Calculated properties

According to rev-vdW-DF2, Si3GeS4Se4 in P1, No. 1 has an enthalpy of mixing ΔH_mix from the P21/c end members SiSSe and GeSSe of 0.478 meV per atom.

At the r²SCAN+D3(BJ) level, SiGe3S4Se4 in P1, No. 1 shows an enthalpy of mixing ΔH_mix from the P21/c end members SiSSe and GeSSe of 0.496 meV per atom.